HSE06-D3(BJ)//r2SCAN+rVV10 with a ωB97M-V cluster correction run on α-cristobalite SiO2(101) with 4.9 single silanols per nm², reaction O-SiH(NMe2)2* + NH2 → O-SiH(NMe2)(NMeCH2)* + NH3 (hydrogen abstraction by a radical; following O-H* + SiH(NMe2)3 → O-SiH(NMe2)2* + HNMe2; the grafted Si is bonded to one O of the surface), 1.63 nm² cell (remark: not checked against measurements) finished: reaction energy (from the separated reactants to the separated products) = -0.69 eV, reaction energy (from the separated reactants to the adsorbed products, before desorption) = -0.84 eV, desorption energy of the gaseous product = 0.15 eV
HSE06 run on N_O in amorphous In-Ga oxide (In:Ga = 3:1), O site, original bond lengths 1.91 Å (Ga) and 2.20, 2.21, 2.33 Å (In), Fermi energy at the CBM, relative to ½N2 and ½O2 (remark: a learned potential made the glass; not checked against measurements, and a related check on crystals missed; one site in one model) finished: formation energy (charge +1) = 4.96 eV, formation energy (charge -1) = 3.70 eV